{"formula": "NiSbSn", "sg": "Pmn2_1", "xc": "PBEsol", "electronic density of states near the Fermi level (within about 0.2 eV) [states/eV per atom]": 0.313}
{"formula": "pentavanadium trisilicide(101) surface", "sg": "I4/mcm", "case": "slab thickness = 8.4 Å", "xc": "PBEsol", "electronic density of states near the Fermi level (within about 0.2 eV) [states/eV per atom]": 0.774}
{"formula": "Ir2Rh", "sg": "P-3m1", "case": "(0001) surface, 19.8 Å film", "xc": "PBEsol", "electronic density of states near the Fermi level (within about 0.2 eV) [states/eV per atom]": 1.154}
{"formula": "ζ-N3Ti4(11-20) surface", "case": "slab thickness = 5.9 Å", "xc": "r2SCAN", "electronic density of states near the Fermi level (within about 0.2 eV) [states/eV per atom]": 0.667}
{"formula": "Cu3Ni(110) surface", "sg": "P4/mmm", "case": "slab thickness = 3.5 Å", "xc": "mBEEF", "remark": "doubtful", "electronic density of states near the Fermi level (within about 0.2 eV) [states/eV per atom]": 0.488}
{"formula": "BiTeY2", "sg": "R-3m", "xc": "LDA", "electronic density of states near the Fermi level (within about 0.2 eV) [states/eV per atom]": 0.449, "avg. Fermi velocity vF [10⁵ m/s]": 6.080}
{"formula": "Au3Cu7(100) surface", "sg": "C2/m", "case": "slab thickness = 19.9 Å", "xc": "r2SCAN", "electronic density of states near the Fermi level (within about 0.2 eV) [states/eV per atom]": 0.255}
{"formula": "Sc2AgGa2", "sg": "C2/m", "xc": "LDA", "electronic density of states near the Fermi level (within about 0.2 eV) [states/eV per atom]": 0.637}
{"formula": "CoTi2", "sg": "I4/mmm", "xc": "PBEsol+SOC", "electronic density of states near the Fermi level (within about 0.2 eV) [states/eV per atom]": 0.892, "highest spin moment of any atom [μ_B]": 0.277, "maximum absolute site-resolved orbital moment m_orb [μ_B]": 0.013}
{"formula": "Au3CuIn(001) surface", "sg": "P2_1/c", "case": "slab thickness = 4.2 Å", "xc": "r2SCAN", "electronic density of states near the Fermi level (within about 0.2 eV) [states/eV per atom]": 0.270}
{"formula": "Nb3Ti(110) surface", "sg": "Fm-3m", "case": "slab thickness = 4.6 Å", "xc": "HSE06", "electronic density of states near the Fermi level (within about 0.2 eV) [states/eV per atom]": 1.108}
{"formula": "BiTaTi2", "case": "film with its surfaces parallel to the (110) planes, ~12 Å thick, outermost Bi replaced by P", "xc": "HSE12s", "electronic density of states near the Fermi level (within about 0.2 eV) [states/eV per atom]": 0.640}
{"formula": "Co3CsO6", "sg": "C2/m", "xc": "r2SCAN+rVV10", "electronic density of states near the Fermi level (within about 0.2 eV) [states/eV per atom]": 0.493, "spin polarization ratio near the Fermi energy [%]": -99.68, "highest spin moment of any atom [μ_B]": 0.548}
{"formula": "AgAuScY", "case": "film with its surfaces parallel to the (110) planes, ~10 Å thick, outermost Ag replaced by Zn", "xc": "MS0", "electronic density of states near the Fermi level (within about 0.2 eV) [states/eV per atom]": 0.869}
{"formula": "TaNb2Mo3", "sg": "Amm2", "case": "(010) surface, 6.4 Å film", "xc": "MS-B86bl", "electronic density of states near the Fermi level (within about 0.2 eV) [states/eV per atom]": 1.276}
{"formula": "BaCa", "sg": "P4/nmm", "case": "(100) surface, 7.0 Å film", "xc": "PBEsol", "electronic density of states near the Fermi level (within about 0.2 eV) [states/eV per atom]": 1.558}
{"formula": "Ir3Sn2Ti2(11-20) surface", "sg": "R3m", "case": "slab thickness = 8.8 Å", "xc": "PBEsol", "electronic density of states near the Fermi level (within about 0.2 eV) [states/eV per atom]": 0.528}
{"formula": "ScCr2Te4", "sg": "C2/m", "xc": "TM", "electronic density of states near the Fermi level (within about 0.2 eV) [states/eV per atom]": 0.448, "spin polarization ratio near the Fermi energy [%]": 84.04, "highest spin moment of any atom [μ_B]": 3.404}
{"formula": "In2SSc2(11-20) surface", "sg": "R-3m", "case": "slab thickness = 3.5 Å", "xc": "r2SCAN+SOC", "electronic density of states near the Fermi level (within about 0.2 eV) [states/eV per atom]": 1.128}
{"formula": "Al2AuCu3(001) surface", "sg": "I4_1/amd", "case": "slab thickness = 23.0 Å", "xc": "r2SCAN+rVV10", "remark": "doubtful", "electronic density of states near the Fermi level (within about 0.2 eV) [states/eV per atom]": 0.244}
{"formula": "CoCu2Pt(100) surface", "sg": "I4/mmm", "case": "slab thickness = 5.5 Å", "xc": "AM05", "electronic density of states near the Fermi level (within about 0.2 eV) [states/eV per atom]": 1.543, "spin polarization ratio near the Fermi energy [%]": -79.04, "highest spin moment of any atom [μ_B]": 1.950}
{"formula": "Au2Bi2InSb(11-20) surface", "sg": "R3m", "case": "slab thickness = 9.4 Å", "xc": "HSE06", "remark": "doubtful", "electronic density of states near the Fermi level (within about 0.2 eV) [states/eV per atom]": 0.398}
{"formula": "GaGeV4", "sg": "P4/mmm", "xc": "HSE06", "electronic density of states near the Fermi level (within about 0.2 eV) [states/eV per atom]": 0.426}
{"formula": "GaIr2LaTi(100) surface", "sg": "I-4m2", "case": "slab thickness = 4.1 Å", "xc": "PBEsol", "electronic density of states near the Fermi level (within about 0.2 eV) [states/eV per atom]": 0.987}
{"formula": "Fe5Ir(100) surface", "sg": "Cmmm", "case": "slab thickness = 6.1 Å", "xc": "HSE06", "electronic density of states near the Fermi level (within about 0.2 eV) [states/eV per atom]": 0.381, "spin polarization ratio near the Fermi energy [%]": -39.18, "highest spin moment of any atom [μ_B]": 3.281}
{"formula": "ordered Hf0.5Ti1.5Cu", "sg": "P4mm", "xc": "PBEsol", "electronic density of states near the Fermi level (within about 0.2 eV) [states/eV per atom]": 0.599, "polycrystalline shear modulus in the Voigt-Reuss-Hill approximation [GPa]": 57.29, "polycrystalline Young's modulus (Hill) [GPa]": 150.5, "C11 [GPa]": 209.1, "C12 [GPa]": 81.86, "C13 [GPa]": 114.3}
{"formula": "NSc2", "case": "film with its surfaces parallel to the (001) planes, ~7 Å thick, outermost Sc replaced by Ga", "xc": "LDA", "electronic density of states near the Fermi level (within about 0.2 eV) [states/eV per atom]": 0.378}
{"formula": "Co5Mo(10-10) surface", "sg": "P-62m", "case": "slab thickness = 3.8 Å", "xc": "LDA", "electronic density of states near the Fermi level (within about 0.2 eV) [states/eV per atom]": 2.063, "spin polarization ratio near the Fermi energy [%]": -46.41, "highest spin moment of any atom [μ_B]": 1.427}
{"formula": "FePd2Zn", "case": "film with its surfaces parallel to the (110) planes, ~8 Å thick, outermost Zn replaced by Ga", "xc": "r2SCAN", "remark": "doubtful", "electronic density of states near the Fermi level (within about 0.2 eV) [states/eV per atom]": 0.564, "spin polarization ratio near the Fermi energy [%]": -51.13}
{"formula": "ScIrSn", "sg": "P-62m", "case": "(10-10) surface, 6.5 Å film", "xc": "BEEF-vdW", "electronic density of states near the Fermi level (within about 0.2 eV) [states/eV per atom]": 0.747}
{"formula": "PdRuTi4(101) surface", "sg": "P4/mmm", "case": "slab thickness = 11.7 Å", "xc": "PBEsol", "electronic density of states near the Fermi level (within about 0.2 eV) [states/eV per atom]": 0.907}
{"formula": "CrMo4V4(110) surface", "sg": "I4/mmm", "case": "slab thickness = 19.2 Å", "xc": "PBEsol", "electronic density of states near the Fermi level (within about 0.2 eV) [states/eV per atom]": 0.736}